Calculated properties

crystal; space group; case; method; remark; result; measured
Mn2CuAl; Pmmm; -; DFT (PBEsol); -; "density of electronic states g(E) within roughly 0.2 eV on either side of the Fermi level 0.815 states/eV per atom; mean Fermi velocity ⟨v_F⟩ 3.126 10⁵ m/s; spin polarization near the Fermi level -33.21 %; maximum local spin moment 2.629 μ_B"; -
Sb2TeSe; P3m1; Cl substituting for Se (site 1 of 3), 1 in 12; PBE+D3(BJ); doubtful; substitutional energy 0.14 eV; -
orthorhombic MnP; Pnma; -; DFT (LDA); doubtful: it includes the strain energy of another functional's geometry; formation energy -0.69 eV/atom; formation enthalpy = -23 kcal/mol, or -0.499 eV/atom (298 K)
monoclinic CoGe (100); -; 17.4 Å slab; MACE-MPA-0 (machine-learned potential); -; surface energy per unit area 1.71 J/m²; -
PbSi2C3 (100); Imm2; 9.8 Å slab; hybrid DFT (HSE06); -; calculated minimum direct band gap 1.318 eV; -
WTi3O8; Cmmm; -; PBEsol+U; -; maximum local spin moment 0.706 μ_B; -
HfZrTi6N8; P2/m; -; DFT (PBE); -; volume per atom 10.2 Å3/atom; -
WMoSe4; P-6m2; neutral W self-interstitial, 24-atom supercell, elemental reference states; PBE+D3(BJ); -; formation enthalpy 4.08 eV; -
Sc3AlN4; R-3m; (11-20) surface, 4.6 Å film; DFT (r2SCAN); -; "average nearest-neighbour interatomic distance 2.054 Å; slab thickness between the outermost nuclei 3.094 Å; separation of the closest pair of atoms 1.886 Å"; -
IrRh2Al3; C2/m; Cd-for-Al substitution (next to 2 Ir and 6 Rh), substituted fraction x = 1/12; TPSS; doubtful; density of electronic states g(E) within roughly 0.4 eV on either side of the Fermi level 0.227 states/eV per atom; -
Zn2PI; R3m; 2D sheet, 2-layer; r²SCAN+D3(BJ); doubtful; IP 4.03 eV; -
BaSrTiNbO6; F-43m; -; MACE-MPA-0 (machine-learned potential); -; formation energy -3.10 eV/atom; -
WMoGe2Si2; Cm; -; PET-OMat-S (machine-learned potential); without LO-TO splitting; top zone-centre optical mode 351 1/cm; -
BaMn2Sb2; I4/mmm; -; DFT (LDA); "not the ground state; doubtful: it includes the strain energy of another functional's geometry"; formation energy -0.13 eV/atom; -
VNbO4; I41md; -; hybrid DFT (HSE06); -; maximum local spin moment 1.512 μ_B; -
Y2ScAlN4; R-3m; -; DFT (LDA); -; "cell parameter a 3.225 Å; unit-cell edge length c 31.24 Å"; -
ZrTiSi2 (100); Pmn21; 3.7 Å slab; WC; -; work function φ 4.08 eV; -
ferruccite (NaBF4); Cmcm; -; PBE+D3(BJ); -; calculated minimum direct band gap 8.578 eV; -
AlAs (110); -; 10.1 Å slab; PET-MAD-S 1.6+D3(BJ) (machine-learned potential); -; surface energy per unit area 1.00 J/m²; -
HfTi2; -; (100)-cut slab, approx. thickness: 7 Å, orientation: {111} (parent cubic basis), substitution: Nb for outermost Ti; DFT (LDA); -; density of electronic states g(E) within roughly 0.2 eV on either side of the Fermi level 1.507 states/eV per atom; -
RbKSe3; P1; Sb-for-Se substitution (site 2 of 4), substituted fraction x = 1/18; DFT (PBEsol); -; substitutional energy 1.30 eV; -
Ba3SrIn4O10; P1; -; DFT (PBE); -; volume per atom 17.3 Å3/atom; -
TiRuO4 (010); Cmmm; 6.6 Å slab; DFT (r2SCAN); -; "average nearest-neighbour interatomic distance 1.877 Å; slab thickness between the outermost nuclei 6.002 Å; separation of the closest pair of atoms 1.808 Å"; -
Al8Sb3As3Bi2; Fmm2; -; PET-OMAD-S (machine-learned potential); -; formation energy -0.15 eV/atom; -
WMoO6; Pm; 2D sheet, 2-layer; PBE0@PBE; -; calculated band-gap energy 2.92 eV; -
Sc3In2N5; C2/m; Cd-for-In substitution, doped with 25% cadmium; DFT (PBE); -; "calculated largest E_g near the Fermi energy 1.684 eV; calculated energy gap between occupied and unoccupied states 0.000 eV"; -
Li2CuAlAs2; R3m; (11-20) surface, 8.3 Å film; PET-MAD-S 1.6 (machine-learned potential); -; surface energy per unit area 0.59 J/m²; -
InGa2Al3N6; Cm; -; DFT (PBE); -; "cell parameter a 11.92 Å; b 3.222 Å; unit-cell edge length c 7.658 Å; lattice angle β of the conventional cell 104.9 deg"; -
ScInSi2O7; C2; -; DFT (r2SCAN); -; harmonic mean of the directional hole effective masses 2.452 m0; -
PbSn3O8 (010); Cmmm; 6.9 Å slab; DFT (PBE); -; IP 7.60 eV; -
TeSe5; P1; Sb-for-Se substitution (site 1 of 5), doped with 4% antimony; DFT (PBE); -; "calculated largest E_g near the Fermi energy 0.215 eV; calculated energy gap between occupied and unoccupied states 0.000 eV"; -
SbScSe2Te; R3m; -; DFT (LDA); -; calculated band-gap energy 0.47 eV; -